Simulation summary

* low-cristobalite SiO2(101) (NH2 coverage: 4.9 nm⁻²), band of the rock of NH2 bonded to Si (one mode per cell) at the reacting site before the step N-H* + SiMe3(NMe2) → N-SiMe3* + HNMe2, in-plane cell area of 1.6 nm²: GGA-PBEsol (remark: not checked against measurements; one of several forms of this termination) surface-normal component of the infrared intensity per cell 0.0 km/mol
* short-circuited Rh(001)/PbTiO3(001)/Rh(001) capacitor with a tetragonal P4mm film, 17 cation planes thick, ending in TiO2, fcc Rh strained to fit the film, abrupt single-domain model: r2SCAN+rVV10 (remark: not checked against measurements; carriers spilled into the film in r2SCAN+rVV10, so barriers and fields reflect a pinned band edge, not the interface) electric field in the film perpendicular to the interfaces (positive in the polarisation direction) -3.2 MV/cm
* 3C-silicon carbide in F-43m, cubic, substitutional K impurity at the Si site (K_{Si}), charge state +1, 2 unpaired electrons, free-carrier scattering neglected: PBEsol (partly with r2SCAN force constants) + T-matrix and Boltzmann transport (remark: the same calculation in r2SCAN missed its lab check on dopants that give free carriers; the defect's scattering is probably a little low; leaves out scattering by the defect's spin or reorientation; may not be converged in the phonon mesh) number density of defects degrading the 300 K lattice thermal conductivity by 10% 1.8e+18 cm^-3, number density of defects degrading the 300 K lattice thermal conductivity by 50% 4e+19 cm^-3
* slab model of the monoclinic ZrO2 (011) surface (P21/c, free-standing, 8 cation layers), bare slab subjected to a biaxial strain of +3%: r2SCAN+rVV10 (remark: not checked against measurements) mean Bader charge of the cations in cation layer 1, counted inward from the surface and averaged over the two faces 2.60 e, mean Bader charge of the cations in cation layer 2, counted inward from the surface and averaged over the two faces 2.67 e, mean Bader charge of the cations in cation layer 3, counted inward from the surface and averaged over the two faces 2.67 e, mean Bader charge of the cations in cation layer 4, counted inward from the surface and averaged over the two faces 2.68 e
* amorphous In-Ga-Zn-O (In:Ga:Zn = 3:1:1), In atom (bonded to 5 O at 2.06 to 2.24 Å), pristine, quenched model 1: r2SCAN with semicore states (remark: such values missed their lab check, which had only other elements; a learned potential made the glass) ¹¹⁵In C_Q 118 MHz
* near-interface Si dangling bond with three Si back-bonds at Si2N2O/Si(001), 1.0 Å into the Si from interface 2, total charge 0, reaction: Si• + H2 → Si-H + H: HISS (remark: one path at one site in one model; the released atom ends up bonded, not free; an end point may not be fully relaxed; the path dips below its end; the same calculation in HSE06 missed its lab check) activation energy for the reverse reaction, E_a,r 0.91 eV, total-energy change from initial to final state -0.02 eV
* Si(100)-(2×1), with one OH and one H on each dimer, and every OH on the same side of the row, O atom (in a molecule with no bond to the surface; bonded to H and C; donating an H bond to O) of intact adsorbed acetic acid, coverage 0.85 per nm²: PBEsol ΔSCF on r2SCAN+rVV10 geometries (remark: at best metastable, as a reacted form is lower) O 1s binding energy (referenced to the vacuum level of the adsorbate-free surface, calibrated to one measured line) 538.04 eV
* Mg at the Σ11 (113)[1-10] symmetric tilt grain boundary in fcc Ir, Ir-site substitution, solute areal density 1.17 nm⁻²: r²SCAN minimum Mg-Ir internuclear distance 2.74 Å, q_Bader(Mg solute) 1.65 e, Δδ_n (normal expansion, relative to clean GB) 0.01 Å
* amorphous InGaZnO4 of low density (5.53 g/cm³), O atom (bonded to 1 In, 1 Ga and 2 Zn; 3.21 Å from the defect) at an O vacancy holding two H (charge 0; as two H on metals; the missing O was bonded to 4 In; nearest metals In at 2.1 Å, In at 2.3 Å, In at 2.3 Å, In at 2.5 Å and Zn at 3.5 Å): LAK on r2SCAN geometries (remark: such values missed their lab check; a learned potential made the glass; the structure isn't a minimum in HSE06) C_Q(¹⁷O) -3.22 MHz
* cuprite cuprous oxide, H interstitial defect (H_{i}): HSE ZPL position for hole capture by a center of charge -1 1.59 eV, reorganisation energy λ for hole capture by a centre of charge -1 0.37 eV, average phonon energy for hole capture in charge state -1 34 meV, classical hole capture barrier (q = -1) 1.00 eV, emission peak energy for radiative hole capture in charge state -1 1.22 eV, luminescence band width at 300 K for capture of a hole by the defect with charge -1 0.35 eV
* cubic rhodium in Fm-3m, cubic, off-center B_Rh: RPBE (remark: not checked against measurements) site energy of B relative to its most favourable site, E_f − E_f,min 1.28 eV
* amorphous In-Ga-Zn-O (In:Ga:Zn = 5:1:6), Ga atom (bonded to 4 O; 3.98 Å from the defect) at interstitial H (charge -1; as a hydroxyl; nearest metals Zn at 2.4 Å, In at 2.6 Å, In at 2.8 Å, In at 2.9 Å and In at 3.1 Å): LAK on r2SCAN geometries (remark: such values missed their lab check; a learned potential made the glass; metals trap two of the electrons, and in HSE06 such forms are almost never as stable as charge +1; includes a lasting rearrangement of the glass) C_Q(⁷¹Ga) -14.1 MHz
* H⁻ + Au channel in DEA to gaseous AuH: CCSD(T)//ωB97X-D3(BJ) (remark: not checked against measurements) thermochemical onset at 0 K 2.38 eV
* breakdown of Hf(NH2)I2 already adsorbed on Hf/N-terminated HfN(100) into HfI2* and NH2*: r2SCAN+rVV10//rev-vdW-DF2 (remark: the same calculation in rev-vdW-DF2 missed its lab check) intrinsic activation energy of the surface step, from the adsorbed reactant 1.20 eV
* Mn single atom + V_S(top) in free-standing 1T-PtS2 monolayer: r2SCAN+rVV10 (remark: this method missed its lab check; a lower state that displaces an atom of the sheet isn't counted) E_b at the lowest-energy site, relative to the free atom (positive = bound) 4.04 eV, most favourable site energy per Mn atom relative to bulk Mn -0.58 eV, energy change from an adatom on the pristine sheet to the most stable site -1.16 eV
* SiGe:Bi (F-43m, N_Bi = 8.7×10²⁰ cm⁻³, 3.7% of Ge sites), ordered alloy, neutral dopants in a periodic supercell, undoped r2SCAN lattice parameters, without SOC: r²SCAN (remark: not checked against measurements) Fermi level referenced to the CBM in the charged, jellium-compensated undoped cell with as many conduction electrons 0.260 eV
* Hf-doped anatase TiO2 (4 Hf replacing Ti per 8 f.u.), single stress-free SQS cell, P21, axes as in undistorted anatase, a ≤ b: GGA-PBEsol (remark: not checked against measurements) unit cell parameter a 3.880 Å, lattice parameter b 3.880 Å, unit-cell dimension c 10.072 Å, formula-unit volume 37.91 Å³, largest deviation of α, β or γ from 90° 0.2 deg
* bare Ru(0001) slab, O atom (in Cl2MoO; bonded to Mo, and to Ru of the surface) of the adsorbed product of the step MoO2Cl2 → MoOCl2* + O*, at a coverage of 0.99/nm²: r2SCAN ΔSCF on r2SCAN+rVV10 geometries (remark: its lab check passed, but had no case like this; the product may have lower forms) E_B(O 1s) (E_F = 0, calibrated to one experimental line) 530.16 eV
* gas-phase reaction [LaEt3]2 → 2 LaEt3: a collision-limit estimate on r2SCAN-D4//PBE0-D3(BJ) (remark: not checked against measurements) upper-limit estimate of log10(k_∞ / s⁻¹) at T = 200 °C -1.4, upper-limit estimate of log10(k_∞ / s⁻¹) at T = 300 °C 2.1, upper-limit estimate of log10(k_∞ / s⁻¹) at T = 400 °C 4.6
* Si substituting for Ru at the metastable form of the coincidence interface of RuAl(110) with O-terminated α-quartz SiO2(0001), solute at the most open of the Ru sites, 1.26 nm² of interface per solute, matching 10:6 surface unit cells, rotated 0°, SiO2 at 1.1% and -1% strain: r²SCAN (remark: not checked against measurements; an idealized interface, with no sites tried inside the SiO2; the partner has distorted; the clean interface may be only metastable; may not be fully relaxed; the host has moments that may be an artifact; the interface was relaxed in a higher electronic state) energy change on moving the solute from a substitutional site in bulk RuAl to the segregation site -2.96 eV
* reaction HCl* → Cl* + H* on Si-terminated C54-TiSi2(111) precovered with 10.3 Cl per nm², in-plane cell area 1.36 nm²: harmonic transition-state theory on optB88-vdW//rev-vdW-DF2 (remark: the same calculation in rev-vdW-DF2 missed its lab check on clean surfaces' barriers; the layer has a lower arrangement that the search missed; the surface itself rearranges; counts from the reactant's rearranged layer; may include a further rebuilding of the surface; the saddle is mainly another motion than the bond's breaking) log10 of the reactive sticking coefficient at 300 °C, neglecting site blocking by the layer -6.6
* polar orthorhombic (Pca21) HfO2 with W on 6.25% of the cation sites and compensating vacancies on 3.12% of the cation sites, stress-free, one quasi-random Hf29W2O64 cell: GGA-PBEsol (remark: not checked against measurements) a lattice parameter 5.231 Å, lattice constant b 4.999 Å, cell length c 5.031 Å
* the reaction cyclo[CH2CH2CH2CH2CHCH]* → cyclo[CH2CH2CH2CHCHCH]* + H* on Si-terminated TiSi(210) (axes b < c < a): rev-vdW-DF2 (remark: this method missed its lab check) intrinsic activation energy of the surface step, from the adsorbed reactant 0.63 eV, apparent activation energy relative to the gas-phase reactant -0.19 eV
* Si(OH)3-OSi(OH)3 (SiO2 cluster model) + F⁻ at TS1 of aqueous Si-O bond cleavage, 4 further explicit waters, etchant at 1 mol/L, associative path; at this point: Si-F forms: ωB97M-V/SMD//B3LYP-D4 Wiberg bond index (WBI) for the Si-O bond to the departing group 0.69, IAO charge on the central Si atom 1.91 e, IAO charge on the leaving O -1.02 e, bond order (Wiberg) of the nascent Si–F bond 0.24